First-principles data

At the fully quasi-harmonic phonons in HSE06 (with r²SCAN's k-mesh correction) level, β-boron oxide in Cmc21 shows a full-QHA orientation-averaged linear expansion coefficient α_L at room temperature with the HSE06 hybrid functional of 3.4 ppm/K. Experiment gives B2O3 (amorphous) a linear thermal expansion coefficient of 15.5 10⁻⁶/K (298 K).